Calculated properties

crystal  case  method  remark  result
ligand exchange Mo(N(CH3)2)4 + SiH2I2 → Mo(N(CH3)2)3I + SiH2IN(CH3)2 in the gas phase  -  transition-state theory with Eckart tunneling on PW6B95-D3(BJ)//ωB97X-D3(BJ)  not checked against measurements; part of the path wasn't followed, so the barrier may be higher; one step's saddle wasn't found in DFT; overstated, as the saddle lies below the reactants  log10 of the rate constant in cm³ molecule⁻¹ s⁻¹ (100 °C, high-pressure limit) -18.1; log10 of the rate constant in cm³ molecule⁻¹ s⁻¹ (200 °C, high-pressure limit) -17.9; log10 of the rate constant in cm³ molecule⁻¹ s⁻¹ (300 °C, high-pressure limit) -17.7; log10 of the rate constant in cm³ molecule⁻¹ s⁻¹ (400 °C, high-pressure limit) -17.5
protolytic elimination of HCl from SiCl4 + CH3SH to form SiCl3SCH3 in the gas phase  -  transition-state theory with Eckart tunneling on r2SCAN-D4//ωB97X-D3(BJ)  the same calculation in ωB97M-V missed its lab check on rates  log10 of the rate constant in cm³ molecule⁻¹ s⁻¹ (100 °C, high-pressure limit) -29.7; log10 of the rate constant in cm³ molecule⁻¹ s⁻¹ (200 °C, high-pressure limit) -26.3; log10 of the rate constant in cm³ molecule⁻¹ s⁻¹ (300 °C, high-pressure limit) -24.1; log10 of the rate constant in cm³ molecule⁻¹ s⁻¹ (400 °C, high-pressure limit) -22.6
gas-phase ligand exchange Ni(acac)2 + Al(CH3)2Cl → Ni(acac)Cl + Al(acac)(CH3)2  acac: acetylacetonate  transition-state theory with Eckart tunneling on PW6B95-D3(BJ)//ωB97X-D3(BJ)  not checked against measurements; in ωB97M-V at 300 °C it's limited by collisions, so only an upper bound; a ground state's spin is unsure; overstated, as the saddle lies below the reactants  log10 of the rate constant in cm³ molecule⁻¹ s⁻¹ (100 °C, high-pressure limit) -9.6; log10 of the rate constant in cm³ molecule⁻¹ s⁻¹ (200 °C, high-pressure limit) -9.5; log10 of the rate constant in cm³ molecule⁻¹ s⁻¹ (300 °C, high-pressure limit) -9.8; log10 of the rate constant in cm³ molecule⁻¹ s⁻¹ (400 °C, high-pressure limit) -10.5
protolytic elimination of HI from TiClI3 + HCl to form TiCl2I2 in the gas phase  -  transition-state theory with Eckart tunneling on r2SCAN-D4//ωB97X-D3(BJ)  the same calculation in ωB97M-V missed its lab check on rates  log10 of the rate constant in cm³ molecule⁻¹ s⁻¹ (100 °C, high-pressure limit) -18.6; log10 of the rate constant in cm³ molecule⁻¹ s⁻¹ (200 °C, high-pressure limit) -17.3; log10 of the rate constant in cm³ molecule⁻¹ s⁻¹ (300 °C, high-pressure limit) -16.4; log10 of the rate constant in cm³ molecule⁻¹ s⁻¹ (400 °C, high-pressure limit) -15.7
Pt(CH3)2(CO)2 + Si2H6 → Pt(SiH3)2(CH3)2(CO)2 (gas phase, oxidative addition)  -  transition-state theory with Eckart tunneling on ωB97M-V//ωB97X-D3(BJ)  this method missed its lab check on rates; may be far slower at low pressure  log10 of the rate constant in cm³ molecule⁻¹ s⁻¹ (100 °C, high-pressure limit) -27.4; log10 of the rate constant in cm³ molecule⁻¹ s⁻¹ (200 °C, high-pressure limit) -24.8; log10 of the rate constant in cm³ molecule⁻¹ s⁻¹ (300 °C, high-pressure limit) -23.1; log10 of the rate constant in cm³ molecule⁻¹ s⁻¹ (400 °C, high-pressure limit) -21.8
gas-phase abstraction Si(CH3)3(N(CH3)2) + CF3 → Si(CH3)3(N(CH2)(CH3)) + CHF3  -  transition-state theory with Eckart tunneling on r2SCAN-D4//ωB97X-D3(BJ)  -  log10 of the rate constant in cm³ molecule⁻¹ s⁻¹ (100 °C, high-pressure limit) -13.4; log10 of the rate constant in cm³ molecule⁻¹ s⁻¹ (200 °C, high-pressure limit) -13.7; log10 of the rate constant in cm³ molecule⁻¹ s⁻¹ (300 °C, high-pressure limit) -13.8; log10 of the rate constant in cm³ molecule⁻¹ s⁻¹ (400 °C, high-pressure limit) -13.9
gas-phase reaction MoOCl4 + SiH3OSiOSiH3 → MoO(SiCl(OSiH3)2)Cl3  second reactant: a molecular model of a twofold Si, which is a silylene; surface modeled: silica  transition-state theory with Eckart tunneling on ωB97M-V//ωB97X-D3(BJ)  not checked against measurements; overstated, as the saddle lies below the reactants  log10 of the rate constant in cm³ molecule⁻¹ s⁻¹ (100 °C, high-pressure limit) -9.6; log10 of the rate constant in cm³ molecule⁻¹ s⁻¹ (200 °C, high-pressure limit) -9.9; log10 of the rate constant in cm³ molecule⁻¹ s⁻¹ (300 °C, high-pressure limit) -10.6; log10 of the rate constant in cm³ molecule⁻¹ s⁻¹ (400 °C, high-pressure limit) -11.1
gas-phase reaction of SiH3N(CH3)2 with H2O2 giving SiH2(N(CH3)2)(OOH) and H2  -  transition-state theory with Eckart tunneling on PW6B95-D3(BJ)//ωB97X-D3(BJ)  the same calculation in ωB97M-V missed its lab check on rates  log10 of the rate constant in cm³ molecule⁻¹ s⁻¹ (100 °C, high-pressure limit) -32.1; log10 of the rate constant in cm³ molecule⁻¹ s⁻¹ (200 °C, high-pressure limit) -28.4; log10 of the rate constant in cm³ molecule⁻¹ s⁻¹ (300 °C, high-pressure limit) -26.0; log10 of the rate constant in cm³ molecule⁻¹ s⁻¹ (400 °C, high-pressure limit) -24.2
the gas-phase abstraction Hf(CH3O)4 + NH2 → Hf(CH3O)3(HCHO) + NH3  -  transition-state theory with Eckart tunneling on PBE0-D3(BJ)//ωB97X-D3(BJ)  not checked against measurements; overstated, as the saddle lies below the reactants  log10 of the rate constant in cm³ molecule⁻¹ s⁻¹ (100 °C, high-pressure limit) -10.4; log10 of the rate constant in cm³ molecule⁻¹ s⁻¹ (200 °C, high-pressure limit) -11.0; log10 of the rate constant in cm³ molecule⁻¹ s⁻¹ (300 °C, high-pressure limit) -11.3; log10 of the rate constant in cm³ molecule⁻¹ s⁻¹ (400 °C, high-pressure limit) -11.5
protolytic elimination of HCl from Nb(NH2)2Cl3 + NH3 to form Nb(NH2)3Cl2 in the gas phase  -  transition-state theory with Eckart tunneling on PW6B95-D3(BJ)//ωB97X-D3(BJ)  the same calculation in ωB97M-V missed its lab check on rates  log10 of the rate constant in cm³ molecule⁻¹ s⁻¹ (100 °C, high-pressure limit) -19.5; log10 of the rate constant in cm³ molecule⁻¹ s⁻¹ (200 °C, high-pressure limit) -18.3; log10 of the rate constant in cm³ molecule⁻¹ s⁻¹ (300 °C, high-pressure limit) -17.5; log10 of the rate constant in cm³ molecule⁻¹ s⁻¹ (400 °C, high-pressure limit) -16.9
homogeneous gas reaction in which RuOF4 and SiCl4 swap ligands to yield RuOClF3 and SiCl3F  -  transition-state theory with Eckart tunneling on r2SCAN-D4//ωB97X-D3(BJ)  not checked against measurements  log10 of the rate constant in cm³ molecule⁻¹ s⁻¹ (100 °C, high-pressure limit) -22.0; log10 of the rate constant in cm³ molecule⁻¹ s⁻¹ (200 °C, high-pressure limit) -20.5; log10 of the rate constant in cm³ molecule⁻¹ s⁻¹ (300 °C, high-pressure limit) -19.5; log10 of the rate constant in cm³ molecule⁻¹ s⁻¹ (400 °C, high-pressure limit) -18.7
the gas-phase ligand exchange SnH2Cl2 + AlH3 → SnH3Cl + AlH2Cl  -  transition-state theory with Eckart tunneling on r2SCAN-D4//ωB97X-D3(BJ)  not checked against measurements; part of the path wasn't followed, so the barrier may be higher; overstated, as the saddle lies below the reactants  log10 of the rate constant in cm³ molecule⁻¹ s⁻¹ (100 °C, high-pressure limit) -9.4; log10 of the rate constant in cm³ molecule⁻¹ s⁻¹ (200 °C, high-pressure limit) -9.3; log10 of the rate constant in cm³ molecule⁻¹ s⁻¹ (300 °C, high-pressure limit) -9.3; log10 of the rate constant in cm³ molecule⁻¹ s⁻¹ (400 °C, high-pressure limit) -9.4
gas-phase ligand exchange Ir(acac)(cod) + Al(CH3)3 → Ir(CH3)(cod) + Al(acac)(CH3)2  acac: acetylacetonate, cod: 1,5-cyclooctadiene  transition-state theory with Eckart tunneling on ωB97M-V//ωB97X-D3(BJ)  not checked against measurements; a lower saddle may exist; overstated, as the saddle lies below the reactants; the pair may be trapped as a complex  log10 of the rate constant in cm³ molecule⁻¹ s⁻¹ (100 °C, high-pressure limit) -9.6; log10 of the rate constant in cm³ molecule⁻¹ s⁻¹ (200 °C, high-pressure limit) -10.4; log10 of the rate constant in cm³ molecule⁻¹ s⁻¹ (300 °C, high-pressure limit) -11.3; log10 of the rate constant in cm³ molecule⁻¹ s⁻¹ (400 °C, high-pressure limit) -11.9
gas-phase oxidative addition Ir(EtCp)(CO) + CH3OH → IrH(CH3O)(EtCp)(CO)  -  transition-state theory with Eckart tunneling on PW6B95-D3(BJ)//ωB97X-D3(BJ)  the same calculation in ωB97M-V missed its lab check on rates; needs a change of spin, so may be far slower; overstated, as the saddle lies below the reactants; may be far slower at low pressure; a path in another spin may be far faster; strong spin-orbit coupling is left out  log10 of the rate constant in cm³ molecule⁻¹ s⁻¹ (100 °C, singlet path, high-pressure limit) -11.1; log10 of the rate constant in cm³ molecule⁻¹ s⁻¹ (200 °C, singlet path, high-pressure limit) -12.0; log10 of the rate constant in cm³ molecule⁻¹ s⁻¹ (300 °C, singlet path, high-pressure limit) -12.6; log10 of the rate constant in cm³ molecule⁻¹ s⁻¹ (400 °C, singlet path, high-pressure limit) -13.0
gas-phase ligand exchange Cu(dmap)2 + SiH2I2 → Cu(dmap)I + SiH2IOCH(CH2N(CH3)2)(CH3)  dmap: 1-dimethylamino-2-propoxide  transition-state theory with Eckart tunneling on r2SCAN-D4//ωB97X-D3(BJ)  not checked against measurements; part of the path wasn't followed, so the barrier may be higher; overstated, as the saddle lies below the reactants  log10 of the rate constant in cm³ molecule⁻¹ s⁻¹ (100 °C, high-pressure limit) -10.1; log10 of the rate constant in cm³ molecule⁻¹ s⁻¹ (200 °C, high-pressure limit) -11.3; log10 of the rate constant in cm³ molecule⁻¹ s⁻¹ (300 °C, high-pressure limit) -12.2; log10 of the rate constant in cm³ molecule⁻¹ s⁻¹ (400 °C, high-pressure limit) -12.8
protolytic elimination of CH4 from Pt(CH3)2(CO)2 + HBr to form Pt(CH3)Br(CO)2 in the gas phase  -  transition-state theory with Eckart tunneling on PBE0-D3(BJ)//ωB97X-D3(BJ)  the same calculation in ωB97M-V missed its lab check on rates  log10 of the rate constant in cm³ molecule⁻¹ s⁻¹ (100 °C, high-pressure limit) -21.3; log10 of the rate constant in cm³ molecule⁻¹ s⁻¹ (200 °C, high-pressure limit) -19.7; log10 of the rate constant in cm³ molecule⁻¹ s⁻¹ (300 °C, high-pressure limit) -18.6; log10 of the rate constant in cm³ molecule⁻¹ s⁻¹ (400 °C, high-pressure limit) -17.8
gas-phase ligand exchange MoCp2Cl2 + BH3 → MoHCp2Cl + BH2Cl  -  transition-state theory with Eckart tunneling on PBE0-D3(BJ)//ωB97X-D3(BJ)  not checked against measurements  log10 of the rate constant in cm³ molecule⁻¹ s⁻¹ (100 °C, high-pressure limit) -18.8; log10 of the rate constant in cm³ molecule⁻¹ s⁻¹ (200 °C, high-pressure limit) -17.7; log10 of the rate constant in cm³ molecule⁻¹ s⁻¹ (300 °C, high-pressure limit) -17.0; log10 of the rate constant in cm³ molecule⁻¹ s⁻¹ (400 °C, high-pressure limit) -16.5
gas-phase reaction of NbBr5 with Al(N(CH3)2)3 giving Nb(N(CH3)2)Br4 and Al(N(CH3)2)2Br by ligand exchange  -  transition-state theory with Eckart tunneling on r2SCAN-D4//ωB97X-D3(BJ)  not checked against measurements; in ωB97M-V at 300 °C it's limited by collisions, so only an upper bound; overstated, as the saddle lies below the reactants  log10 of the rate constant in cm³ molecule⁻¹ s⁻¹ (100 °C, high-pressure limit) -9.7; log10 of the rate constant in cm³ molecule⁻¹ s⁻¹ (200 °C, high-pressure limit) -9.7; log10 of the rate constant in cm³ molecule⁻¹ s⁻¹ (300 °C, high-pressure limit) -9.8; log10 of the rate constant in cm³ molecule⁻¹ s⁻¹ (400 °C, high-pressure limit) -10.6
homogeneous gas reaction in which Sn(CH3)Cl3 and Al(CH3)3 swap ligands to yield Sn(CH3)2Cl2 and Al(CH3)2Cl  -  transition-state theory with Eckart tunneling on ωB97M-V//ωB97X-D3(BJ)  not checked against measurements; overstated, as the saddle lies below the reactants  log10 of the rate constant in cm³ molecule⁻¹ s⁻¹ (100 °C, high-pressure limit) -16.5; log10 of the rate constant in cm³ molecule⁻¹ s⁻¹ (200 °C, high-pressure limit) -16.3; log10 of the rate constant in cm³ molecule⁻¹ s⁻¹ (300 °C, high-pressure limit) -16.1; log10 of the rate constant in cm³ molecule⁻¹ s⁻¹ (400 °C, high-pressure limit) -15.9
homogeneous gas reaction in which BBr(CH2CH3)2 and Zn(C2H5)2 swap ligands to yield B(CH2CH3)3 and Zn(C2H5)Br  -  transition-state theory with Eckart tunneling on ωB97M-V//ωB97X-D3(BJ)  not checked against measurements; overstated, as the saddle lies below the reactants  log10 of the rate constant in cm³ molecule⁻¹ s⁻¹ (100 °C, high-pressure limit) -16.7; log10 of the rate constant in cm³ molecule⁻¹ s⁻¹ (200 °C, high-pressure limit) -16.6; log10 of the rate constant in cm³ molecule⁻¹ s⁻¹ (300 °C, high-pressure limit) -16.5; log10 of the rate constant in cm³ molecule⁻¹ s⁻¹ (400 °C, high-pressure limit) -16.5
the gas-phase oxidative addition Ni(PF3)3 + CH3CH2I → Ni(C2H5)I(PF3)3  -  transition-state theory with Eckart tunneling on ωB97M-V//ωB97X-D3(BJ)  this method missed its lab check on rates; may be far slower at low pressure; backside and radical paths weren't searched  log10 of the rate constant in cm³ molecule⁻¹ s⁻¹ (100 °C, high-pressure limit) -24.6; log10 of the rate constant in cm³ molecule⁻¹ s⁻¹ (200 °C, high-pressure limit) -22.7; log10 of the rate constant in cm³ molecule⁻¹ s⁻¹ (300 °C, high-pressure limit) -21.4; log10 of the rate constant in cm³ molecule⁻¹ s⁻¹ (400 °C, high-pressure limit) -20.5
homogeneous gas reaction in which SiH2ClCH3 and AlH3 swap ligands to yield SiH3Cl and AlH2(CH3)  -  transition-state theory with Eckart tunneling on PW6B95-D3(BJ)//ωB97X-D3(BJ)  not checked against measurements  log10 of the rate constant in cm³ molecule⁻¹ s⁻¹ (100 °C, high-pressure limit) -24.0; log10 of the rate constant in cm³ molecule⁻¹ s⁻¹ (200 °C, high-pressure limit) -21.9; log10 of the rate constant in cm³ molecule⁻¹ s⁻¹ (300 °C, high-pressure limit) -20.5; log10 of the rate constant in cm³ molecule⁻¹ s⁻¹ (400 °C, high-pressure limit) -19.4
the gas-phase protolysis GeH2F2 + HF → GeHF3 + H2  -  transition-state theory with Eckart tunneling on PBE0-D3(BJ)//ωB97X-D3(BJ)  the same calculation in ωB97M-V missed its lab check on rates  log10 of the rate constant in cm³ molecule⁻¹ s⁻¹ (100 °C, high-pressure limit) -30.6; log10 of the rate constant in cm³ molecule⁻¹ s⁻¹ (200 °C, high-pressure limit) -26.8; log10 of the rate constant in cm³ molecule⁻¹ s⁻¹ (300 °C, high-pressure limit) -24.3; log10 of the rate constant in cm³ molecule⁻¹ s⁻¹ (400 °C, high-pressure limit) -22.5
CoH(PF3)3 + H2 → CoH3(PF3)3 (gas phase, oxidative addition)  -  transition-state theory with Eckart tunneling on PBE0-D3(BJ)//ωB97X-D3(BJ)  the same calculation in ωB97M-V missed its lab check on rates; in ωB97M-V at 300 °C it's limited by collisions, so only an upper bound; overstated, as the saddle lies below the reactants; may be far slower at low pressure  log10 of the rate constant in cm³ molecule⁻¹ s⁻¹ (100 °C, high-pressure limit) -8.8; log10 of the rate constant in cm³ molecule⁻¹ s⁻¹ (200 °C, high-pressure limit) -8.8; log10 of the rate constant in cm³ molecule⁻¹ s⁻¹ (300 °C, high-pressure limit) -8.7; log10 of the rate constant in cm³ molecule⁻¹ s⁻¹ (400 °C, high-pressure limit) -8.7
homogeneous gas reaction in which HfCl4 and BBr3 swap ligands to yield HfBrCl3 and BBr2Cl  -  transition-state theory with Eckart tunneling on PW6B95-D3(BJ)//ωB97X-D3(BJ)  not checked against measurements  log10 of the rate constant in cm³ molecule⁻¹ s⁻¹ (100 °C, high-pressure limit) -16.0; log10 of the rate constant in cm³ molecule⁻¹ s⁻¹ (200 °C, high-pressure limit) -15.7; log10 of the rate constant in cm³ molecule⁻¹ s⁻¹ (300 °C, high-pressure limit) -15.6; log10 of the rate constant in cm³ molecule⁻¹ s⁻¹ (400 °C, high-pressure limit) -15.5
the gas-phase protolysis ZrF4 + CH3CH(CH3)OH → Zr(CH3CH(CH3)O)F3 + HF  -  transition-state theory with Eckart tunneling on PBE0-D3(BJ)//ωB97X-D3(BJ)  the same calculation in ωB97M-V missed its lab check on rates; overstated, as the saddle lies below the reactants  log10 of the rate constant in cm³ molecule⁻¹ s⁻¹ (100 °C, high-pressure limit) -13.9; log10 of the rate constant in cm³ molecule⁻¹ s⁻¹ (200 °C, high-pressure limit) -14.1; log10 of the rate constant in cm³ molecule⁻¹ s⁻¹ (300 °C, high-pressure limit) -14.3; log10 of the rate constant in cm³ molecule⁻¹ s⁻¹ (400 °C, high-pressure limit) -14.4
protolytic elimination of H2 from SiH2I2 + CH3CH2OH to form SiHI2OCH2CH3 in the gas phase  -  transition-state theory with Eckart tunneling on r2SCAN-D4//ωB97X-D3(BJ)  the same calculation in ωB97M-V missed its lab check on rates  log10 of the rate constant in cm³ molecule⁻¹ s⁻¹ (100 °C, high-pressure limit) -28.2; log10 of the rate constant in cm³ molecule⁻¹ s⁻¹ (200 °C, high-pressure limit) -25.6; log10 of the rate constant in cm³ molecule⁻¹ s⁻¹ (300 °C, high-pressure limit) -23.8; log10 of the rate constant in cm³ molecule⁻¹ s⁻¹ (400 °C, high-pressure limit) -22.4
protolytic elimination of HF from GaHF2 + H2 to form GaH2F in the gas phase  -  transition-state theory with Eckart tunneling on ωB97M-V//ωB97X-D3(BJ)  this method missed its lab check on rates  log10 of the rate constant in cm³ molecule⁻¹ s⁻¹ (100 °C, high-pressure limit) -26.1; log10 of the rate constant in cm³ molecule⁻¹ s⁻¹ (200 °C, high-pressure limit) -23.1; log10 of the rate constant in cm³ molecule⁻¹ s⁻¹ (300 °C, high-pressure limit) -21.1; log10 of the rate constant in cm³ molecule⁻¹ s⁻¹ (400 °C, high-pressure limit) -19.7
the gas-phase abstraction Zr(N(CH3)2)4 + H → Zr(CH3NCH2)(N(CH3)2)3 + H2  -  transition-state theory with Eckart tunneling on PBE0-D3(BJ)//ωB97X-D3(BJ)  not checked against measurements  log10 of the rate constant in cm³ molecule⁻¹ s⁻¹ (100 °C, high-pressure limit) -10.1; log10 of the rate constant in cm³ molecule⁻¹ s⁻¹ (200 °C, high-pressure limit) -10.1; log10 of the rate constant in cm³ molecule⁻¹ s⁻¹ (300 °C, high-pressure limit) -10.0; log10 of the rate constant in cm³ molecule⁻¹ s⁻¹ (400 °C, high-pressure limit) -10.0
protolytic elimination of HI from SiH2I2 + CH3C(O)OH to form SiH2IOC(CH3)(O) in the gas phase  -  transition-state theory with Eckart tunneling on PW6B95-D3(BJ)//ωB97X-D3(BJ)  the same calculation in ωB97M-V missed its lab check on rates  log10 of the rate constant in cm³ molecule⁻¹ s⁻¹ (100 °C, high-pressure limit) -22.0; log10 of the rate constant in cm³ molecule⁻¹ s⁻¹ (200 °C, high-pressure limit) -20.5; log10 of the rate constant in cm³ molecule⁻¹ s⁻¹ (300 °C, high-pressure limit) -19.6; log10 of the rate constant in cm³ molecule⁻¹ s⁻¹ (400 °C, high-pressure limit) -18.9
gas-phase ligand exchange Sc(acac)3 + BH3 → ScH(acac)2 + BH2OC(CH3)(CHC(CH3)(O))  acac: acetylacetonate  transition-state theory with Eckart tunneling on PBE0-D3(BJ)//ωB97X-D3(BJ)  not checked against measurements  log10 of the rate constant in cm³ molecule⁻¹ s⁻¹ (100 °C, high-pressure limit) -27.1; log10 of the rate constant in cm³ molecule⁻¹ s⁻¹ (200 °C, high-pressure limit) -24.4; log10 of the rate constant in cm³ molecule⁻¹ s⁻¹ (300 °C, high-pressure limit) -22.6; log10 of the rate constant in cm³ molecule⁻¹ s⁻¹ (400 °C, high-pressure limit) -21.3
gas-phase reaction Hf(CH3O)(MeCp)2(CH3) + Si(O)(OSiH3)2 → Hf(OSi(OSiH3)2(cyclo[C(CH3)CHCHCHCH]))(CH3O)(MeCp)(CH3)  second reactant: a molecular model of a silanone, which is an Si=O; surface modeled: silica  transition-state theory with Eckart tunneling on PBE0-D3(BJ)//ωB97X-D3(BJ)  not checked against measurements  log10 of the rate constant in cm³ molecule⁻¹ s⁻¹ (100 °C, high-pressure limit) -18.6; log10 of the rate constant in cm³ molecule⁻¹ s⁻¹ (200 °C, high-pressure limit) -18.1; log10 of the rate constant in cm³ molecule⁻¹ s⁻¹ (300 °C, high-pressure limit) -17.7; log10 of the rate constant in cm³ molecule⁻¹ s⁻¹ (400 °C, high-pressure limit) -17.4